hexagonal intermetallic NbZn₁₅ in P6̄m2, No. 187 by DFT (r2SCAN) -> unscreened plasma energy of free electrons 4.85 eV, least unscreened plasma energy over polarisations 3.87 eV, lowest plasmon 13.88 eV, plasmonic quality −ε1/ε2 at 633 nm 0.32, sunlight absorbed by an opaque piece 29 %, daylight through a 10 nm film 11 %
tetragonal intermetallic Ag₄AuZn₄ in I4/mmm, No. 139 by DFT (r2SCAN) -> unscreened plasma energy of free electrons 8.46 eV, least unscreened plasma energy over polarisations 8.31 eV, plasmonic quality −ε1/ε2 at 633 nm 1.3, sunlight absorbed by an opaque piece 17 %, daylight through a 10 nm film 29 %, width of hyperbolic range 0.00 eV
tetragonal intermetallic Sr₂Au₄Ga₃Bi in P4̄m2, No. 115 by DFT (r2SCAN) -> unscreened plasma energy of free electrons 4.87 eV, least unscreened plasma energy over polarisations 3.46 eV, lowest plasmon 12.02 eV, plasmonic quality −ε1/ε2 at 633 nm 0.51, sunlight absorbed by an opaque piece 33 %, daylight through a 10 nm film 32 %
monoclinic intermetallic La₈CuZn₂ in C2/m, No. 12 by DFT (r2SCAN) -> unscreened plasma energy of free electrons 2.32 eV, least unscreened plasma energy over polarisations 1.96 eV, lowest plasmon 10.57 eV, plasmonic quality −ε1/ε2 at 633 nm 0.56, sunlight absorbed by an opaque piece 31 %, daylight through a 10 nm film 20 %